First-principles data

NbSiO4 in I41/amd was studied in r2SCAN meta-GGA, where its largest atomic moment equals 0.54 μB, its magnetisation equals 0.00 T and its lead of parallel spins over the best other order equals -13 meV per magnetic atom. Ni16ZnMg7O32 in I-42m, tetragonal was studied in r2SCAN+U, where its largest atomic moment equals 0.98 μB, its magnetisation equals 0.33 T and its lead of parallel spins over the best other order equals 5 meV per magnetic atom.